Computed values

1. V_O + N near the interface of a-SiO2 on a-InGaZnO4, in the amorphous InGaZnO4, 0.7 Å away from interface 2: HSE06 (remark: one site in one model) integrated spin density in charge state 0 1 μ_B, shortest bond distance from the N atom, to a neighbouring Si, charge state 0 1.737 angstrom, IAO partial charge on N (charge state 0) -0.86 e, highest Hirshfeld atomic spin density, on N, q = 0 0.79 μ_B
2. Pd_S in a penta-PdS2 single layer without substrate: HSE06 (remark: such sites, shapes and spins missed their lab check) total spin moment, charge state 0 0.0 μ_B, total spin moment, charge state -1 1 μ_B